Calculated properties

extra Al atom in hydrogenated amorphous silicon carbide (SiC:H) with 42% H, ground-state site in each structural model, averaged over models / DFT (r2SCAN) (remark: not checked against measurements; the glass is a bond-switching model) / donor level (+/0) above Ev: 1.25 eV
Ge(001) 2×1 surface without co-adsorbates, reaction SiH3* → SiH2* + H* (decomposition of an adsorbed fragment; the group's H moves to a surface Ge atom that is bonded to its site, and its Si atom bonds to a surface Ge atom that is bonded to its site) at neighbouring atoms of two dimers in one row (Ge-SiH3 and Ge-H), surface cell area 2.56 nm² / r²SCAN+rVV10 (remark: not checked against measurements; a state with two lone dangling bonds may have a lower, spin-polarized form) / ΔrE: 0.07 eV
the gas-phase protolysis MoF6 + (CH3)2NNH2 → Mo(CH3N(CH3)NH)F5 + HF / CCSD(T)//ωB97X-D3(BJ) (remark: the same calculation in ωB97M-V missed its lab check on transition metals' reaction enthalpies) / enthalpy change from reactants to products at 298 K: -83.9 kJ/mol
S_Si in NiSi(111) (Ni/Si-terminated, site depth 2.5 Å), indices refer to a cell with b < a < c / RPBE on rescaled rev-vdW-DF2 geometries (remark: the same calculation in rev-vdW-DF2 missed its lab check on pure metals) / E_f(S_Si) referenced to H2S(g) − H2(g) and solid Si: 1.45 eV / E_seg (vs. equivalent site 4.9 Å deep, negative when this site is preferred): 0.02 eV
Pca2_1 ZrO2:(Gd,Ge) with 6.25% Gd and 3.12% Ge on the cation sublattice and 1.56% charge-compensating V_O on the O sublattice, zero stress, single Zr29Gd2GeO63 SQS, homogeneous polarization switching via the tetragonal phase / DFT (r2SCAN) (remark: not checked against measurements) / energy of the polarization-reversed state with respect to the starting state, for a fixed dopant arrangement: 24.2 meV per formula unit / spontaneous polarisation along c, taken as half the switched charge: 41.8 μC/cm2
amorphous InGaZnO4 (cooled at 3 K/ps), 10 O atoms (those within 4 Å of the defect) at an O vacancy (charge +2; the missing O was bonded to 1 In, 1 Ga and 1 Zn; nearest metals Zn at 2.2 Å, Ga at 2.5 Å, In at 2.7 Å, Ga at 3.2 Å and In at 3.4 Å) / DFT (r2SCAN) (remark: not checked against measurements; a learned potential made the glass; without the cell's charged background, about 0.2 eV higher per unit of positive charge) / site-averaged initial-state O 1s CLBE shift relative to the same sites without the defect: 0.36 eV
one Ag atom on a free-standing 1H-WS2 sheet with an isolated W vacancy, adatom at its adsorption site, supercell with 80 sheet atoms / r²SCAN+rVV10 / absolute HOMO level on the vacuum scale, atom side: -5.37 eV / lowest unoccupied eigenvalue aligned to the electrostatic vacuum potential on the atom's side: -4.97 eV
Si-terminated HfSi(210) (lattice constants b < c < a) with adsorbed CHC / optB88-vdW//rev-vdW-DF2 (remark: the same calculation in rev-vdW-DF2 missed its lab check) / formation energy relative to CH4(g) and H2(g): 2.89 eV
bare ruthenium(0001), reaction BuNH2 → C4H10N* + H* (by N-H scission; BuNH2 = butylamine), 1.01 nm² surface unit cell, gas-phase pressure of 10 Pa / transition-state theory on optB88-vdW//r²SCAN+rVV10 (remark: r2SCAN+rVV10 missed its lab check on sticking probabilities; with estimated vibrations) / log10 of the rate constant from the adsorbed state in s⁻¹ at 250 °C: 2.1
gaseous ZnMe(hmds), name: (bis(trimethylsilyl)amido)(methyl)zinc / PBE0-D3(BJ)//ωB97X-D3(BJ) (remark: not checked against measurements; the ion is at best metastable) / electron affinity (adiabatic): -0.09 eV / E(neutral) − E(anion) at the anion's equilibrium geometry: 1.05 eV
hydrogen interstitial (H_i) in a-In-Ga-Zn-O with In:Ga:Zn = 3:1:2, 168-atom supercell, sample 1, EF at the CBM, referenced to ½H2 / DD-PBE0 (remark: a learned potential made the glass; the activation energy is too high, to judge by measurements) / ΔEf(min) + ΔEm(long-range) for charge state +1: 0.08 eV
titanium(III) nitride, Au_Ti–V_Ti, in the energetically most favorable arrangement on its migration route / RPBE (remark: not checked against measurements) / lowest principal elastic dipole moment (positive sign: defect expands the lattice): 8.3 eV / P2, elastic dipole tensor eigenvalue with P1 ≤ P2 ≤ P3 (positive for expansion): 14.4 eV / maximum eigenvalue of the elastic dipole tensor Pij (positive = expansive): 19.5 eV
Ge–Si bond oxidation in Ge(SiH3)(OH)2-SiH3 (SiGe cluster model) by aqueous H2O2, explicit solvation by 2 extra waters, 1 molar etchant, oxidation in more than one elementary step / ωB97M-V/SMD//B3LYP-D4 (remark: this method missed its lab check) / free energy of the pre-reaction complex with respect to the isolated reactants at 25 °C: 15.8 kJ/mol / Gibbs free energy change from the isolated reactants to the first intermediate, in which the bond remains intact, at 25 °C: 82.7 kJ/mol / Gibbs energy of the second intermediate relative to the separated reactants (with the bond whole, 25 °C): 66.4 kJ/mol / Gibbs energy of the third transition state relative to the separated reactants (Ge-O forms, Ge-Si breaks, O-O breaks and 3 H transfers, 25 °C): 86.2 kJ/mol / ΔG of the product complex vs. separated reactants (25 °C): -443.5 kJ/mol
an O vacancy near the interface of amorphous HfO2 on amorphous InGa3Zn2O8, 0.2 Å into the amorphous HfO2 from interface 1, total charge +2, reaction: H in the O vacancy + H on a nearby anion → the vacancy + H2 / DFT (r2SCAN) (remark: one path at one site in one model; the reactants have a lower arrangement; not checked against measurements) / forward reaction barrier: 0.24 eV
theta-aluminum(III) oxide, N_O, charge 0, spin 1/2, on the O site with 3 Al at a mean 1.79 Å, about Cs symmetry, nucleus: O with 3 Al at 1.75 to 1.88 Å, 2.76 Å from the atom with the most spin, mean of 2 alike / r²SCAN on HSE06 geometries / electric quadrupole interaction constant eQV_zz/h of O-17: 2.80 MHz / Voronoi spin population of the atom: 0.013 electrons
CH3F on F-terminated monoclinic HfO2(-111), 18.3 F per nm², adsorbed without dissociation, 0.76/nm² / r²SCAN+rVV10 (remark: the surface is metastable, as it has a lower form; a bond of the surface opens) / net Bader charge of the adsorbate: 0.05 e / adsorbate-induced shift of the vacuum level: -0.51 eV